Simulation summary

Formula & Symmetry & Functional & Directional harmonic mean hole mass ⟨1/mh*⟩⁻¹ [m_0] & Single-crystal elastic constant C11 [GPa] & Single-crystal elastic constant C12 [GPa] & Single-crystal elastic constant C13 [GPa] & Single-crystal elastic constant C33 [GPa] \\
\hline
AgCa2GaSe4 & I-42m & PBEsol & 2.168 & 46.52 & 42.12 & 40.20 & 56.65 \\